r2SCAN-D4//ωB97X-D3(BJ) predicts that the gas-phase dissociative electron attachment e⁻ + PCl2(NEt2) → PCl(NEt2)⁻ + Cl (remark: not checked against measurements) has an Eth (thermochemical, 0 K) of 2.34 eV.
r2SCAN-D4//ωB97X-D3(BJ) predicts that the gas-phase electron-impact dissociative ionization e + CCl2Br2 → CCl2Br⁺ + Br + 2e has an Eth (thermochemical, 0 K) of 10.04 eV.
CCSD(T)//ωB97X-D3(BJ) predicts that the gas-phase dissociative electron attachment e⁻ + W(NO) → W + NO⁻ (remark: not checked against measurements; some of this molecule's thresholds have a large triples correction; a ground state's spin is unsure) has an Eth (thermochemical, 0 K) of 2.90 eV.
PBE0-D3(BJ)//ωB97X-D3(BJ) gives the gas-phase dissociative electron attachment e⁻ + SiH(NEt2)2 → SiH(NEt2)⁻ + NEt2 (remark: not checked against measurements) an Eth (thermochemical, 0 K) of 2.01 eV.
PBE0-D3(BJ)//ωB97X-D3(BJ) gives the gas-phase dissociative ionization e⁻ + MoCl(NCMe) → Mo(NCMe) + Cl⁺ + 2 e⁻ (NCMe: acetonitrile) (remark: not checked against measurements; a ground state's spin is unsure) an Eth (thermochemical, 0 K) of 17.47 eV.
CCSD(T)//ωB97X-D3(BJ) predicts that the gas-phase dissociative electron attachment e⁻ + Li(allyl) → Li⁻ + allyl (remark: not checked against measurements) has an Eth (thermochemical, 0 K) of 1.54 eV.
CCSD(T)//ωB97X-D3(BJ) predicts that the gas-phase ion-pair formation e⁻ + GeCl(OEt) → Ge(OEt)⁺ + Cl⁻ + e⁻ (remark: not checked against measurements) has an Eth (thermochemical, 0 K) of 7.12 eV.
r2SCAN-D4//ωB97X-D3(BJ) gives the gas-phase dissociative electron attachment e⁻ + GeCl(OH) → Ge(OH)⁻ + Cl (remark: not checked against measurements) an Eth (thermochemical, 0 K) of 3.59 eV.
B2GP-PLYP-D3(BJ)//ωB97X-D3(BJ) predicts that the reaction Fe(NO)(g) + e⁻ → Fe⁺(g) + NO⁻(g) + e⁻ (remark: not checked against measurements; a ground state's spin is unsure) has an Eth (thermochemical, 0 K) of 8.36 eV.
ωB97M-V//ωB97X-D3(BJ) predicts that the ion-pair process e⁻ + Mo(CO)3 → [Mo(CO)2]⁻ + [CO]⁺ + e⁻ (gas phase) (remark: not checked against measurements; unsure, as CCSD(T) disagrees) has an Eth (thermochemical, 0 K) of 15.49 eV.
CCSD(T)//ωB97X-D3(BJ) gives the gas-phase dissociative electron attachment e⁻ + SnH3(vinyl) → SnH2(vinyl)⁻ + H (remark: not checked against measurements) an Eth (thermochemical, 0 K) of 1.29 eV.
r2SCAN-D4//ωB97X-D3(BJ) gives the gas-phase electron-impact dissociative ionization e + ZrBr2 → ZrBr⁺ + Br + 2e (remark: not checked against measurements) an Eth (thermochemical, 0 K) of 11.26 eV.
B2GP-PLYP-D3(BJ)//ωB97X-D3(BJ) gives the gas-phase ion-pair formation e⁻ + ScCl2(OiPr) → ScCl(OiPr)⁺ + Cl⁻ + e⁻ (remark: not checked against measurements) an Eth (thermochemical, 0 K) of 7.99 eV.
B2GP-PLYP-D3(BJ)//ωB97X-D3(BJ) gives dissociative electron capture by gaseous ReO2(NH2) to give ReO(NH2) + O⁻ (remark: not checked against measurements) an Eth (thermochemical, 0 K) of 6.08 eV.
B2GP-PLYP-D3(BJ)//ωB97X-D3(BJ) gives the gas-phase ion-pair formation e⁻ + RhH → Rh⁺ + H⁻ + e⁻ (remark: not checked against measurements; an atom's spin-orbit lowering may be too small) an Eth (thermochemical, 0 K) of 9.65 eV.
PBE0-D3(BJ)//ωB97X-D3(BJ) predicts that the gas-phase dissociative electron attachment e⁻ + BFCl → BF + Cl⁻ (remark: not checked against measurements) has an Eth (thermochemical, 0 K) of -0.36 eV.
CCSD(T)//ωB97X-D3(BJ) gives dissociative electron attachment to gas-phase Mg(SH)2 producing Mg(SH)⁻ and SH (remark: not checked against measurements) an Eth (thermochemical, 0 K) of 2.11 eV.
r2SCAN-D4//ωB97X-D3(BJ) gives the gas-phase ion-pair formation e⁻ + TiCpF2 → TiF2⁺ + Cp⁻ + e⁻ (remark: not checked against measurements) an Eth (thermochemical, 0 K) of 10.29 eV.
CCSD(T)//ωB97X-D3(BJ) predicts that the gas-phase EI fragmentation pathway MgCl(NCO) + e⁻ → Mg(NCO) + Cl⁺ + 2e⁻ (remark: not checked against measurements) has an Eth (thermochemical, 0 K) of 17.66 eV.
r2SCAN-D4//ωB97X-D3(BJ) gives the gas-phase electron-impact dissociative ionization e + BiBr3 → BiBr2⁺ + Br + 2e (remark: not checked against measurements) an Eth (thermochemical, 0 K) of 10.70 eV.
PBE0-D3(BJ)//ωB97X-D3(BJ) gives the gas-phase dissociative electron attachment e⁻ + CuCp(OH2) → Cu(OH2) + Cp⁻ (remark: not checked against measurements) an Eth (thermochemical, 0 K) of 1.08 eV.
B2GP-PLYP-D3(BJ)//ωB97X-D3(BJ) predicts that gas-phase S⁺ formation via e⁻ + ReS → Re + S⁺ + 2e⁻ (remark: not checked against measurements; a ground state's spin is unsure) has an Eth (thermochemical, 0 K) of 14.03 eV.
B2GP-PLYP-D3(BJ)//ωB97X-D3(BJ) predicts that the gas-phase dissociative ionization e⁻ + Nb(NtBu)H2 → Nb(NtBu)H⁺ + H + 2 e⁻ (remark: not checked against measurements) has an Eth (thermochemical, 0 K) of 9.41 eV.
r2SCAN-D4//ωB97X-D3(BJ) predicts that the gas-phase EI fragmentation pathway GeH(NH2)3 + e⁻ → Ge(NH2)3 + H⁺ + 2e⁻ (remark: not checked against measurements) has an Eth (thermochemical, 0 K) of 16.84 eV.
r2SCAN-D4//ωB97X-D3(BJ) predicts that the gas-phase dissociative electron attachment e⁻ + WCl4Br → WCl4⁻ + Br (remark: not checked against measurements) has an Eth (thermochemical, 0 K) of 0.35 eV.
B2GP-PLYP-D3(BJ)//ωB97X-D3(BJ) predicts that the gas-phase dissociative electron attachment e⁻ + NiPr → CH3CHN⁻ + CH3 (parent molecule: isopropylnitrene) (remark: not checked against measurements) has an Eth (thermochemical, 0 K) of 0.20 eV.
B2GP-PLYP-D3(BJ)//ωB97X-D3(BJ) gives the gas-phase dissociative ionization e⁻ + GaH2(NMe2) → GaH(NMe2) + H⁺ + 2 e⁻ (remark: not checked against measurements) an Eth (thermochemical, 0 K) of 16.99 eV.
r2SCAN-D4//ωB97X-D3(BJ) gives the gas-phase dissociative ionization e⁻ + SnMeI2 → SnI2⁺ (rearranged) + CH3 + 2 e⁻ (remark: not checked against measurements) an Eth (thermochemical, 0 K) of 9.68 eV.
r2SCAN-D4//ωB97X-D3(BJ) gives the gas-phase ion-pair formation e⁻ + Zn(dmae)2 → Zn(dmae)⁻ (rearranged) + dmae⁺ (rearranged) + e⁻ (dmae: 2-dimethylaminoethoxo) (remark: not checked against measurements) an Eth (thermochemical, 0 K) of 7.93 eV.
r2SCAN-D4//ωB97X-D3(BJ) gives the gas-phase dissociative electron attachment e⁻ + Rh(PF3)4 → Rh(PF3)3⁻ + PF3 (remark: not checked against measurements) an Eth (thermochemical, 0 K) of -1.73 eV.
B2GP-PLYP-D3(BJ)//ωB97X-D3(BJ) gives the gas-phase dissociative ionization e⁻ + InMe2(dmp) → InMe2⁺ + dmp + 2 e⁻ (dmp: 3-dimethylaminopropyl) (remark: not checked against measurements) an Eth (thermochemical, 0 K) of 9.07 eV.
ωB97M-V//ωB97X-D3(BJ) predicts that the electron-induced heterolytic cleavage P(O)H2 → P(O)H⁺ + H⁻ in the gas phase (remark: not checked against measurements) has an Eth (thermochemical, 0 K) of 11.52 eV.